| Formula | Space group | Method | Result |
|---|---|---|---|
| tetragonal AuSrO<sub>2</sub> | P4/mmm | mBEEF | atomic volume 15 Å3/atom |
| rhombohedral TiTa<sub>4</sub>C<sub>5</sub> | R-3m | r2SCAN | lattice parameter a 3.140 angstrom; lattice parameter c 38.40 angstrom; density ρ 12.64 g/cm^3; mean nearest-neighbour distance 2.215 angstrom |